{"formula": "clean Si(100)-p(2×2) with buckled dimers", "case": "band of the antisymmetric C-H stretch of CH3 bonded to C (mixed with the antisymmetric C-H stretch of CH3 bonded to N; 8 modes per cell) at the reacting site after the step Hf(NEtMe)4 → Hf(NEtMe)3* + NEtMe*, 1.2 nm² surface cell", "xc": "PBEsol", "remark": "the product may have lower forms", "harmonic wavenumber (intensity-weighted mean) [cm-1]": 3014}
{"formula": "a-SiO2 terminated by OH at an areal density of 4.1 nm⁻²", "case": "band of the antisymmetric deformation of CH3 bonded to Si (4 modes per cell) at the reacting site after the step O-H* + O-SiMe2(NMe2)* → (O)2SiMe2* + HNMe2 (earlier: SiMe2(NMe2)2 binds at O-H and loses NMe2 as HNMe2), 1.5 nm² surface cell", "xc": "r2SCAN+rVV10", "remark": "such values missed their lab check in r2SCAN+rVV10; one small patch, and a learned potential made the glass; the product may have lower forms", "harmonic wavenumber (intensity-weighted mean) [cm-1]": 1446, "harmonic wavenumber with D in place of H [cm-1]": 1042}
{"formula": "otherwise H-covered 3C-SiC(001)-2×1", "case": "band of the Si-C stretch of CH bonded to C and Si (mixed with the motion of the slab's own bonds; 2 modes per cell) at the reacting site after the step C2H2(g) → C2H2* (at the two atoms of one dimer (bare Si and bare Si)), 1.5 nm² surface cell", "xc": "PBEsol", "remark": "the product may have lower forms; less sure, as it couples to atoms that were held", "harmonic wavenumber (intensity-weighted mean) [cm-1]": 713}
{"formula": "gaseous RuF(OH)⁻", "case": "quartet, anion of: fluoro(hydroxo)ruthenium", "xc": "ωB97X-D3(BJ)", "harmonic wavenumber (mode 1 of 6 in ascending order) [cm-1]": 133, "harmonic wavenumber (mode 2 of 6 in ascending order) [cm-1]": 142, "harmonic wavenumber (mode 3 of 6 in ascending order) [cm-1]": 493, "harmonic wavenumber (mode 4 of 6 in ascending order) [cm-1]": 563, "harmonic wavenumber (mode 5 of 6 in ascending order) [cm-1]": 588, "harmonic wavenumber (mode 6 of 6 in ascending order) [cm-1]": 3876}
{"formula": "gaseous LaF3⁻", "case": "doublet, anion of: lanthanum trifluoride", "xc": "ωB97X-D3(BJ)", "harmonic wavenumber (mode 1 of 6 in ascending order) [cm-1]": 112, "harmonic wavenumber (mode 2 of 6 in ascending order) [cm-1]": 114, "harmonic wavenumber (mode 3 of 6 in ascending order) [cm-1]": 116, "harmonic wavenumber (mode 4 of 6 in ascending order) [cm-1]": 450, "harmonic wavenumber (mode 5 of 6 in ascending order) [cm-1]": 451, "harmonic wavenumber (mode 6 of 6 in ascending order) [cm-1]": 470}
{"formula": "beta-N4Si3", "sg": "P6_3/m, hexagonal", "case": "P–C defect pair (P_{Si}–C_{Si}), charge -1, C1 symmetry, local vibrational mode: the 3rd highest of 5, in a phonon gap", "xc": "HSE06 at r2SCAN's lattice", "remark": "its lab check passed, but had no case like this", "harmonic wavenumber [cm-1]": 825}
{"formula": "monoclinic InGaZnO4 (indium gallium zinc oxide)", "sg": "P2/m, monoclinic", "case": "vacancy–N defect pair (Va_{In}–N_{O}), Ga and Zn ordered in rows, charge +4, C1 symmetry, local vibrational mode: the highest of 5", "xc": "RPBE at r2SCAN's lattice", "remark": "its lab check passed, but had no case like this; the structure may be metastable in r2SCAN", "harmonic wavenumber [cm-1]": 1452}
{"formula": "monoclinic HfO2", "sg": "P21/c", "case": "Ca on Hf's site next to interstitial H, charge -1, C1 symmetry, local vibrational mode: the 2nd highest of 3, a bend or wag of H across its bond to O", "xc": "r2SCAN", "harmonic wavenumber [cm-1]": 1255, "harmonic wavenumber (D in place of the defect's H) [cm-1]": 903}
{"formula": "clean AlAs(110)", "case": "band of the skeletal bend at C bonded to As and three C (mixed with the bend of AsH bonded to Al and C; bend of AsH bonded to three Al; the 2nd highest in wavenumber of 3 such; one mode per cell) at the reacting site after the step AsH2C(CH3)3(g) → AsHC(CH3)3* + H* (at two bonded surface atoms (bare Al and bare As)), 1.4 nm² surface cell", "xc": "PBEsol", "remark": "the product may have lower forms", "harmonic wavenumber [cm-1]": 503}
{"formula": "hydroxylated α-Al2O3(0001) slab bearing 15.3 bridging OH per square nanometer of surface", "case": "gain peak (mostly the O-H stretch of weakly hydrogen-bonded OH bonded to two Al; the lower in wavenumber of 2 such) in the infrared difference spectrum (after less before, reacting groups only, field normal to the surface, 20 cm-1 line width) of the step O-H* + SiMe3(NMe2) → O-SiMe3* + HNMe2, 1.4 nm² surface cell", "xc": "r2SCAN+rVV10", "remark": "such values missed their lab check in r2SCAN+rVV10; the product may have lower forms", "harmonic wavenumber [cm-1]": 3850}
{"formula": "otherwise H-terminated Ge(110)", "case": "band of the Ge-H stretch of GeH bonded to three Ge (one mode per cell) at the reacting site before the step GeH4(g) → GeH3* + H* (at two bonded surface atoms (bare Ge and bare Ge)), 1.4 nm² surface cell", "xc": "rev-vdW-DF2", "harmonic wavenumber [cm-1]": 1924}
{"formula": "wurtzite ZnO", "sg": "P63mc", "case": "Mg on Zn's site, charge 0, C3v symmetry, local vibrational mode: the 2nd highest of 2, in a phonon gap", "xc": "r2SCAN", "remark": "its lab check passed, but had no case like this", "harmonic wavenumber [cm-1]": 307, "harmonic wavenumber (²⁶Mg in place of ²⁴Mg at the defect's Mg) [cm-1]": 303}
{"formula": "GaN (gallium nitride)", "case": "Sn–Li defect pair (Sn_{Ga}–Li_{Ga}), charge 0, C1 symmetry, local vibrational mode: the 3rd highest of 5, in a phonon gap", "xc": "r2SCAN", "remark": "its lab check passed, but had no case like this", "harmonic wavenumber [cm-1]": 408, "harmonic wavenumber (⁶Li in place of ⁷Li at the defect's Li) [cm-1]": 416}
{"formula": "bixbyite In2O3", "sg": "Ia-3, cubic", "case": "O–Ga defect pair (O_{i}–Ga_{In}), charge +2, C1 symmetry, local vibrational mode: the 2nd highest of 2, an asymmetric O-O-O stretch", "xc": "r2SCAN", "remark": "its lab check passed, but had no case like this", "harmonic wavenumber [cm-1]": 681, "harmonic wavenumber (¹⁸O in place of ¹⁶O at the defect's O) [cm-1]": 666}
{"formula": "tungstenite (S2W)", "sg": "P6_3/mmc, hexagonal", "case": "interstitial H (H_{i}), 2H polytype, at the measured lattice, charge -1, Cs symmetry, local vibrational mode: the 3rd highest of 4, a bend or wag of H across its bond to S", "xc": "HSE06", "harmonic wavenumber [cm-1]": 754}
{"formula": "monoclinic O2Zr", "sg": "P2_1/c, monoclinic", "case": "H–Sr defect pair (H_{i}–Sr_{Zr}), charge -1, C1 symmetry, local vibrational mode: the 2nd highest of 2, a bend or wag of H across its bond to O", "xc": "RPBE at r2SCAN's lattice", "remark": "the structure may be metastable in r2SCAN", "harmonic wavenumber [cm-1]": 1119}